Computed values

formula  symmetry  case  theory  result
Cu4AlInS6  Cm, No. 8  [001] axis strained uniaxially by +2%  HLE17  average DOS within approximately ±0.4 eV of the Fermi level 0.578 states/eV per atom
Ca2Ag8BiSb  P-4m2, No. 115  strained +2.25% in shear between [100] and [001]  GGA-PBEsol  average DOS within approximately ±0.4 eV of the Fermi level 0.333 states/eV per atom; total energy per atom referenced to zero strain 1.130 meV/atom; shear stress σ_s 0.772 GPa